formula & case & functional & remark & mean energy of the minority-spin Mo d level in the conduction band (above the valence band edge) [eV] & bottom of the minority-spin Mo d level in the conduction band (above the valence band edge) [eV] & top of the minority-spin Mo d level in the conduction band (above the valence band edge) [eV] & filling of the minority-spin Mo d level in the conduction band [%] & share on Mo of the minority-spin Mo d level in the conduction band [%] \\
\hline
MgZnO$_2$ in space group Pmc2₁ doped to 2.6×10²¹ cm⁻³ with Mo on the Mg sublattice (12.5% of sites) & ordered alloy, periodic array of neutral dopants, at the undoped r2SCAN lattice, site symmetry 1, no spin-orbit coupling & TASK on r²SCAN geometries & not checked against measurements; the host is distorted throughout the cell; another form is close in energy, and other methods may prefer it & 5.46 & 4.55 & 7.55 & 0.0 & 63 \\